Calculated properties

r2SCAN meta-GGA predicts that interstitial C at the asymmetric 35.4° grain boundary (1 -4 1)/(-11 -4 5) (Σ27) in bcc Mo (site ranked 21 of 67 from the most stable by a learned potential, 0.79 solute atoms per nm²) (remark: not checked against measurements) has a segregation energy from its most stable site in bulk Mo (negative if bound) of -1.52 eV.